{"compound": "oxygen left on a one-atom-thick platinum overlayer on the (0001) face of ruthenium by an exposure of 1000 L to O₂ at 250 K", "method": "BEEF-vdW (VASP)", "ΔE_ads for the last O atoms to adsorb [eV]": -0.305, "average adsorption energy per O atom [eV]": -0.247}
{"compound": "oxygen on W(110), after 100 L of O2 at 350 K", "method": "r²SCAN (VASP)", "ΔE_ads for the last O atoms to adsorb [eV]": -3.91, "average adsorption energy per O atom [eV]": -4.10}